Calculated properties

Formula; Case; Method; Remark; Ga 2p3/2 XPS peak position on a binding-energy scale zeroed at the adsorbate-free surface's vacuum level and calibrated with one measured line [eV]
a-InGaZnO4 (6.9 OH/nm²); "surface Ga atom (bonded to 3 O, and to N of the adsorbate; 1.0 Å below the adsorbate-free surface's top heavy atom) beside the adsorbed product of the step O-H* + Ti(NMe2)4 → O-Ti(NMe2)3* + HNMe2, 0.86 nm⁻² coverage"; HSE06 ΔSCF on r2SCAN+rVV10 geometries; "its lab check passed, but had no case like this; one small patch, and a learned potential made the glass; the surface is metastable, as it has a lower form; its calibration, in a metal, may not carry over; the product may have lower forms"; 1122.04